First-principles data

HSE03 predicts that HgPbSSe in P3m1 has a computed electronic band gap of 0.9 eV.

HSE06@PBE predicts that In2Al2BAs5 in Cm (-2% biaxial strain in the (001) plane) has a computed electronic band gap of 1.1 eV.

hybrid DFT (HSE06) gives GeSi3O8 in P3m1 a computed electronic band gap of 6.6 eV.

As measured, GaN (P63mc) has a band gap of 3.39 eV (bulk). DFT (PBE) gives GaN a computed electronic band gap of 2.0 eV.

DFT (LDA) gives Co2AlSi2 in P-3m1 (+3.38% shear strain between [11-20] and [0001]) a computed electronic band gap of 0.0 eV.

As measured, unstrained Al2O3 (θ, C2/m) has a band gap of 7.4 eV. HSEsol gives Al2O3 in C2/m (on the lattice of Ga2O3) a computed electronic band gap of 5.1 eV.

DFT (PBEsol) gives Sn2Pd3Ge in R-3m a computed electronic band gap of 0.0 eV.

TPSS predicts that ZrRu6Si6 in P6/mmm (on the lattice of ZrCo6Si6) has a computed electronic band gap of 0.0 eV.